DFT results

Zn3InGaO6 in R3m, Al on Zn's site, site 3a at 0 0 0.12, in the growth that favours it most | r2SCAN with HSE06 band edges | formation energy for EF in the middle of the band gap -1.06 eV
AgMg₂InSe₄ in I-42m, tin atom occupying an indium lattice site, under the most favorable growth conditions for the defect | r2SCAN+rVV10 with HSE06 band edges (remark: further charges may be stable) | formation energy for EF in the middle of the band gap 0.35 eV
Ga5As3S3 in Pmm2, Mg on Ga's site, site 2g at 0 0.35 0.03, in the growth that favours it most | r2SCAN with HSE06 band edges (remark: further charges may be stable) | formation energy for EF in the middle of the band gap 0.85 eV
CdGa₄As₄Se in R3m, silicon atom occupying a gallium lattice site, 3a site, fractional coordinates 0, 0, 0.4, growth limit where the defect forms most readily | r2SCAN with HSE06 band edges | formation energy for EF in the middle of the band gap 0.01 eV
Sn₂TeSe₆ in C2/m, selenium self-interstitial, under the most favorable growth conditions for the defect | r2SCAN+rVV10 with HSE06 band edges (remark: further charges may be stable) | formation energy for EF in the middle of the band gap 1.27 eV
ZnS in P3m1, sulfur on the zinc site, 1b site (1/3, 2/3, 0.13), under the growth conditions most favorable for the defect | r2SCAN with HSE06 band edges | formation energy for EF in the middle of the band gap 2.38 eV
Y3ScO6 in Ia-3, Sc vacancy, in the growth that favours it most | r2SCAN with HSE06 band edges | formation energy for EF in the middle of the band gap 2.26 eV
BiGaTeO6 in P312, Ga vacancy, in the growth that favours it most | r2SCAN with HSE06 band edges (remark: further charges may be stable) | formation energy for EF in the middle of the band gap 1.68 eV